Simulation summary

InGaZnO$_4$ quenched into the amorphous state at 3 K ps⁻¹, Ga atom (bonded to 4 O; 3.98 Å from the defect) at an O vacancy (charge 0; the missing O was bonded to 2 Ga and 1 Zn; nearest metals Ga at 1.4 Å, Zn at 1.4 Å, Ga at 2.1 Å, Zn at 3.5 Å and Zn at 3.6 Å)
functional: HSE06 on r2SCAN geometries
remark: such values missed their lab check; a learned potential made the glass
C_Q(⁷¹Ga): -9.1 MHz